Calculated properties

With PBE, we obtain for Mg3Cd2ZnO6 (space group C2/m) a D_calc of 5.746 g/cm^3, a ⟨dNN⟩ of 2.140 Å, an a of 13.69 Å, a length of lattice vector b of 3.143 Å, a cell parameter along the c axis of 6.357 Å and a β angle of the conventional unit cell of 104.0 deg.
Calculations on Al2B2P3N (space group Imm2) with PBE+D3(BJ) yield a D_calc of 2.452 g/cm^3, a ⟨dNN⟩ of 1.853 Å, an a of 3.218 Å, a length of lattice vector b of 28.26 Å, a cell parameter along the c axis of 5.436 Å and a mean shortest distance from N to any other atom of 1.488 Å.